Computed values

- Sm4(HO2)(SeO3)4(OH)3·4H2O (#1): r²SCAN+rVV10 modulus of rigidity (G) 25 GPa, elastic modulus (E) 64 GPa
- ordered W0.5Mo0.5O3 (#174): r2SCAN meta-GGA modulus of rigidity (G) 30 GPa, elastic modulus (E) 74 GPa
- Sr3In (Fm-3m): r2SCAN meta-GGA modulus of rigidity (G) 10 GPa, elastic modulus (E) 25 GPa
- MgAl2ON2HF (P-3m1): r²SCAN+rVV10 modulus of rigidity (G) 33 GPa, elastic modulus (E) 86 GPa
- Sc3C2Cl (P63/mmc): r2SCAN meta-GGA modulus of rigidity (G) 70 GPa, elastic modulus (E) 173 GPa
- IrTi2Li (#129): DFT (PBEsol) modulus of rigidity (G) 43 GPa, elastic modulus (E) 106 GPa
- AlTe (P63/mmc): r2SCAN meta-GGA modulus of rigidity (G) 12 GPa, elastic modulus (E) 29 GPa
- Zr2InTl3O10 (#11): r2SCAN meta-GGA modulus of rigidity (G) 46 GPa, elastic modulus (E) 124 GPa
- ordered CaHf0.5Ti0.5O3 (#14): r2SCAN meta-GGA modulus of rigidity (G) 104 GPa, elastic modulus (E) 261 GPa
- cubic caesium potassium antimonide: r²SCAN+rVV10 modulus of rigidity (G) 11 GPa, elastic modulus (E) 27 GPa
- Zr15GeO32 (#1): r2SCAN meta-GGA modulus of rigidity (G) 86 GPa, elastic modulus (E) 227 GPa
- AcPb2Br2F5 (#12): r2SCAN meta-GGA modulus of rigidity (G) 19 GPa, elastic modulus (E) 49 GPa
- AlBe2AgS4 (#82): r2SCAN meta-GGA modulus of rigidity (G) 40 GPa, elastic modulus (E) 104 GPa
- Ce2ZrO6 (C2/c): r2SCAN meta-GGA modulus of rigidity (G) 44 GPa, elastic modulus (E) 119 GPa
- WGe (P4/nmm): r2SCAN meta-GGA modulus of rigidity (G) 151 GPa, elastic modulus (E) 368 GPa
- Cu4YLa (#12): r2SCAN meta-GGA modulus of rigidity (G) 18 GPa, elastic modulus (E) 50 GPa